Formula & Symmetry & Case & Theory & Remark & Result \\
\hline
B2 Cu1 Ir5 Mg2 & P4/mbm & - & r²SCAN & - & width of hyperbolic range 0.00 eV \\
NiAuSn$_{6}$ & R$\bar{3}$, rhombohedral & - & r²SCAN & - & quadrupole coupling size (Au) 62.4 MHz; highest NQR line (Au) 31.2 MHz \\
Fe$_{2}$NiZn & P4mm, tetragonal & - & r2SCAN + spin-orbit coupling & - & orbital moments (spins along a, Ni) 0.028 μB \\
HgCdSnSe$_{4}$ & I$\bar{4}$, tetragonal & - & r2SCAN+rVV10 & - & field gradient Vzz (Hg) 2.54 ×10²¹ V/m²; field gradient's asymmetry (Hg) 0.00; quadrupole coupling size (Hg) 23.7 MHz; highest NQR line (Hg) 11.9 MHz \\
MgZnSe2 & Pmn21 & - & r2SCAN+rVV10 & - & rms displacement at 298 K (Mg, a) 0.121 Å; rms displacement at 298 K (Mg, b) 0.118 Å; rms displacement at 298 K (Mg, c) 0.124 Å; rms displacement at 298 K (Zn, a) 0.119 Å; rms displacement at 298 K (Zn, b) 0.118 Å \\
β-SrAl$_{2}$O$_{4}$ & P6$_{3}$, hexagonal & chromium-on-aluminum substitution (Cr$_{\mathrm{Al}}$), site 6c at 0.02 0.34 0.31 & r2SCAN with HSE06 band edges & - & transition level above valence band (+3/+2) 0.45 eV \\
I3 S1 U1 & Imma & - & r2SCAN+rVV10 & - & magnetic moment 0.0 μB per atom \\
V$_{5}$Mn$_{6}$Ga & Immm, orthorhombic & - & r²SCAN & - & Young's modulus 177 GPa; universal anisotropy index 0.59 \\
InAl$_{2}$N$_{3}$ & Cc, monoclinic & - & r²SCAN & signs depend on the cell's orientation & Pockels coefficient (r62) -0.45 pm/V; Pockels coefficient (r21) -0.45 pm/V; Pockels coefficient (r23) 0.27 pm/V; Pockels coefficient (r13) 0.26 pm/V \\
AgAuZn$_{6}$ & P$\bar{6}$m2, hexagonal & - & r²SCAN & - & field gradient Vzz (Au) -3.36 ×10²¹ V/m²; field gradient's asymmetry (Au) 0.00; quadrupole coupling size (Au) 44.5 MHz; highest NQR line (Au) 22.2 MHz \\
double perovskite Ba$_{2}$InNbO$_{6}$ & - & - & r²SCAN & - & electron polaron mass 9.0 m_e \\
Au2Bi3 & C2/c & - & r2SCAN+rVV10 & - & field gradient Vzz (Au) -1.36 ×10²¹ V/m²; field gradient's asymmetry (Au) 0.75; quadrupole coupling size (Au) 18.0 MHz; highest NQR line (Au) 9.82 MHz \\
Mg$_{2}$SiO$_{4}$ & Cmc2$_{1}$, orthorhombic & phosphorus-on-silicon substitution (P$_{\mathrm{Si}}$), in the growth that favours it most & r2SCAN with HSE06 band edges & - & formation energy with Fermi level in mid gap 1.63 eV \\
YRuIrSi$_{2}$ & I$\bar{4}$m2, tetragonal & - & r²SCAN & - & field gradient Vzz (Ir) 10.7 ×10²¹ V/m²; field gradient's asymmetry (Ir) 0.00; quadrupole coupling size (Ir) 211 MHz; highest NQR line (Ir) 105 MHz \\
Ti$_{11}$Ir$_{4}$Ga$_{9}$ & Cmmm, orthorhombic & recoil-free γ-ray resonance absorption by iridium-193 & r²SCAN & - & quadrupole splitting (Ir) 2.53 mm/s; field gradient Vzz (Ir) 16.2 ×10²¹ V/m²; field gradient's asymmetry (Ir) 0.24 \\
Pt$_{2}$Si$_{3}$ & P6$_{3}$/mmc, hexagonal & neutral vacant platinum site (Va$_{\mathrm{Pt}}$), Pt-rich & r²SCAN & ends as Si on Pt's site beside a vacancy of Si & formation energy 2.0 eV \\